Ti8MnFe5Pd2 (I4/mmm)
functional: SevenNet-0 (machine-learned potential)
K$_0$: 175 GPa

rhombohedral Mg$_2$Cd$_3$S$_3$Te$_2$ (R3m, #160)
functional: DFT (PBEsol)
K$_0$: 48 GPa

triclinic SrBiAsO$_5$ (P-1, #2), neutral arsenic vacancy (V$_\text{As}$), 32-atom supercell
functional: DFT (LDA)
remark: doubtful
calculated widest band gap in the vicinity of the Fermi level: 1.865 eV

monoclinic Au$_8$In (C2/m, #12)
functional: DFT (r2SCAN)
remark: doubtful
DOS near E$_F$ (about ±0.2 eV): 0.286 states/eV per atom

MgNiSi (P4/nmm), neutral Ni-on-Mg antisite, 48-atom cell
functional: r2SCAN+rVV10
DOS near E$_F$ (about ±0.4 eV): 0.523 states/eV per atom

orthorhombic TaVWSi$_6$(100) surface (Fmm2, #42), 9.1 Å thick film
functional: DFT (r2SCAN)
work function: 4.12 eV

FeCoZn, thin film exposing the (110) face, ≈10 Å thick, Co → Rh substitution at the outermost Co sites
functional: DFT (r2SCAN)
DOS near E$_F$ (about ±0.2 eV): 0.494 states/eV per atom
spin polarization near the Fermi level: -36.59 %
maximum site-projected spin moment: 3.042 μB

monoclinic AgHg$_2$InS$_4$ (Cm, #8)
functional: hybrid DFT (HSE06)
calculated minimum direct energy gap: 0.684 eV
hole eff. mass (directional harmonic avg.): 0.319 m_e

trigonal Ba$_3$CaGe$_2$O$_8$ (P-3m1, #164)
functional: SOGGA11
calculated widest band gap in the vicinity of the Fermi level: 4.808 eV
calculated gap between the highest occupied and lowest unoccupied levels: 4.808 eV

trigonal La$_3$NiIn$_5$ (P31m, #157), tin incorporated on the indium sublattice (Sn$_\text{In}$) (9-fold site), site fraction 1/15
functional: DFT (PBEsol)
DOS near E$_F$ (about ±0.4 eV): 0.594 states/eV per atom

cubic Ir$_7$Co (Fm-3m, #225), manganese incorporated on the cobalt sublattice (Mn$_\text{Co}$), site fraction 1/4
functional: PBEsol+DMFT
max. long-lived d moment (PM state): 2.452 μB
maximum equal-time d-shell moment: 3.040 μB

Ag3AuC4N4S4 (P1)
functional: AM05
remark: doubtful: it includes the strain energy of another functional's geometry
mixing energy relative to AgCNS and AuCNS in the C2/c structure: 2.101 meV/atom